DFT results

## L10 NiCu [P4/mmm]
r²SCAN results
remark: doubtful
density of states within about 0.2 eV of the Fermi level: 1.017 states/eV per atom